According to r2SCAN+U, AgCoF6 (P-1) has a magnetic moment of 0.2 μB per atom.

According to r2SCAN+rVV10, Cd2Ge2AsP3 (C2) has a magnetic moment of 0.0 μB per atom.

At the r2SCAN level, SrCuSeF (P4/nmm) shows a magnetic moment of 0.0 μB per atom.

According to r2SCAN, ScAu2Al (Fm-3m) has a magnetic moment of 0.0 μB per atom.

At the r2SCAN level, Ni2HfSb (P6_3/mmc) shows a magnetic moment of 0.0 μB per atom.

At the r2SCAN+rVV10 level, Cu2GaBS4 (I-4) shows a magnetic moment of 0.0 μB per atom.

At the r2SCAN level, FeAl5 (I4/mcm) shows a magnetic moment of 0.0 μB per atom.

According to r2SCAN+rVV10, CsS3Br2 (P-1) has a magnetic moment of 0.0 μB per atom.

At the r2SCAN+rVV10 level, Zr5As2Te4 (R-3m) shows a magnetic moment of 0.0 μB per atom.

According to r2SCAN, Ca2Hf3O8 (C2/m) has a magnetic moment of 0.0 μB per atom.

According to r2SCAN, Sr3NpO6 (R-3) (remark: the magnetic order is undecided) has a magnetic moment of 0.0 μB per atom.

At the r2SCAN level, AlAsO4·H2O (P-1) shows a magnetic moment of 0.0 μB per atom.

According to r2SCAN, Sr3CaO4 (Pm-3m) has a magnetic moment of 0.0 μB per atom.

According to r2SCAN+U, CaLaCrTiO6 (Pc) has a magnetic moment of 0.0 μB per atom.

According to r2SCAN, Li8Bi2Te (Immm) has a magnetic moment of 0.0 μB per atom.

At the r2SCAN+rVV10 level, BaBi2O6 (P-31m) shows a magnetic moment of 0.0 μB per atom.